DFT results

According to v2-sregTM, the (110) facet of Ca<sub>4</sub>AuSnN<sub>2</sub> [Amm2] (film thickness 4.3 Å) has a work function of 3.25 eV.
At the MACE-MPA-0 (machine-learned potential) level, V6IrRh [Pm-3] shows an atomic volume of 13.4 A^3/atom.
According to SevenNet-l3i5 (machine-learned potential), the (001) surface of NaMgSb [P4/nmm] (7.6 Å film) has a surface energy σ of 0.16 J m-2.
At the r2SCAN+SOC level, Ba<sub>2</sub>Ga<sub>7</sub>Sn [P-4m2] (remark: doubtful) shows a mean density of states in a window of roughly ±0.4 eV centred on E<sub>F</sub> of 0.280 states/eV per atom.
At the SG4 level, TaNbNi [Fddd] shows a mean density of states in a window of roughly ±0.4 eV centred on E<sub>F</sub> of 1.059 states/eV per atom.
At the PBEsol level, the Ta<sub>Y</sub> defect (next to 3 As, 2 Bi and 1 Se) in Y<sub>4</sub>BiAs<sub>2</sub>Se [P2/m] (on 1 of 16 sublattice sites) shows a ΔE<sub>sub</sub> of 3.47 eV.
According to r2SCAN, the (100) facet of BaH<sub>2</sub>TeO<sub>2</sub>F<sub>4</sub> [Pmn2<sub>1</sub>] (film thickness 4.1 Å) has an ionization potential (IP) of 7.07 eV.
At the MS1 level, the neutral O<sub>i</sub> defect in MgCd<sub>2</sub>Zn<sub>3</sub>Se<sub>6</sub> [Cm] (36 atoms/cell) shows a calculated width of the largest electronic gap close to E<sub>F</sub> of 1.570 eV and a calculated highest occupied to lowest unoccupied eigenvalue gap of 1.570 eV.
According to PBEsol, Hf4TaNb3N4 [I4mm] has an aggregate shear-wave velocity V<sub>S</sub> of 2.977 km s⁻¹ and a θ<sub>D</sub> from the mean sound velocity of 412.2 K.
According to PBEsol, the Zn<sub>Ti</sub> defect in karrooite (magnesium dititanate) (on 1 of 12 sublattice sites) has a total magnetic moment per cell of 2 Bohr magnetons and a highest spin moment of any atom of 0.400 Bohr magnetons.
According to HISS, the neutral Ta<sub>Nb</sub> defect in TaNbCo<sub>3</sub>Al<sub>3</sub> [P4mm] (32 atoms/cell) has a mean density of states in a window of roughly ±0.4 eV centred on E<sub>F</sub> of 0.341 states/eV per atom, a degree of spin polarisation around E<sub>F</sub> of 7.77 %, a total magnetic moment per cell of 19.76 Bohr magnetons and a highest spin moment of any atom of 2.187 Bohr magnetons.
At the vdW-DF3-opt2 level, the neutral Ni<sub>Al</sub> defect (next to 8 Al and 4 Mo) in Mo<sub>2</sub>NiAl<sub>5</sub> [P4/mmm] (32 atoms/cell) shows a mean density of states in a window of roughly ±0.4 eV centred on E<sub>F</sub> of 0.746 states/eV per atom.